First-principles data

compound & symmetry & system & method & result \\
\hline
Cd1 In1 Sb2 Sr1 & P3m1, no. 156 & - & r²SCAN & N(E) within ~0.4 eV of E_F 0.267 states/eV per atom \\
CuPt-ordered InGaAs2 & R3m & (11-20) surface, 8.3 Å film & GGA-PBEsol & surface energy 0.56 J m-2 \\